DFT results

Calculations on tetragonal Sr2EuTl3 (P4/mmm) with r2SCAN yield an electronic density of states N(E_F) with SO coupling of 0.60 per eV per atom.
Calculations on cubic SmH2 (Fm-3m) with r2SCAN yield a C11 of 124 GPa, a C12 of 58.0 GPa and a C44 of 66.5 GPa.
With r2SCAN, we obtain for cubic Zr6Os7Al16 (Fm-3m) a distance between the nearest osmium and aluminum atoms of 2.52 Å and a distance between the nearest zirconium and aluminum atoms of 2.92 Å.
With r2SCAN, we obtain for CsKNaH3 (P21/m) a conduction-band effective mass of 0.62 m_e.
Calculations on rhombohedral AgScS2 (R3m) with r2SCAN+SOC yield a r2SCAN gap with SOC of 1.70 eV.
Calculations on tetragonal CaScPt2 (P4/mmm) with r2SCAN yield an E_f of -1.16 eV/atom.
Calculations on hexagonal SrFe3Ge2 (P63/mmc) with r2SCAN yield a distance between the nearest iron and germanium atoms of 2.41 Å, a closest Fe–Fe contact distance of 2.54 Å and a distance between the nearest strontium and germanium atoms of 3.23 Å.
Calculations on trigonal LiCu2Se2 (P-3m1) with r2SCAN yield a distance between the nearest copper and selenium atoms of 2.43 Å and a distance between the nearest lithium and selenium atoms of 2.78 Å.